r2SCAN predicts that the Ti_Cu + B_i defect complex in copper [Fm3̄m, No. 225] (cell with 108 lattice sites, defect–defect distance 2.14 Å, 4 bridging host atoms, B 5-fold coordinated to Cu) has a closest B-Cu contact of 1.90 Å.